Simulation summary

When Tl₂Ga₂S₃Se (space group Pm, monoclinic) is calculated with PBE, the mean distance from the Tl site to its 4 nearest neighbours is 2.695 Å.
When TlCuO (space group Cmcm, orthorhombic) (in the unit cell of CsCuO) is calculated with PBEsol (remark: doubtful), the mean distance from the Tl site to its 4 nearest neighbours is 2.971 Å.